Calculated properties

At the r2SCAN+rVV10 level, triclinic C8H12CuN6O6 in P-1, no. 2 shows a m_e* (DOS) of 8.9 m0, an effective conduction band density of states (300 K) of 6.6e+20 cm^-3, an energy difference from the first conduction band to the next with the same spin of 0.11 eV, an energy offset to the CBM of the other spin channel of 0.11 eV, an effective mass of holes of 43 m0 and a density of states effective mass of holes of 12 m0.
At the r2SCAN level, TiNb2Pd in F-43m shows an average partial charge on titanium by Bader partitioning of 1.18 e, an average partial charge on niobium by Bader partitioning of 0.16 e and an average partial charge on palladium by Bader partitioning of -1.49 e.
At the r2SCAN+U level, Sr2Mn(BO3)2 in C2/m shows a max. atomic-sphere spin moment m_s of 4.25 μ_B.
At the r2SCAN level, orthorhombic ZnRu4V3 in Pmmm, no. 47 shows a C11 of 398 GPa, a C12 of 178 GPa, a C13 of 180 GPa, a C22 of 384 GPa, a C23 of 173 GPa and a C33 of 404 GPa.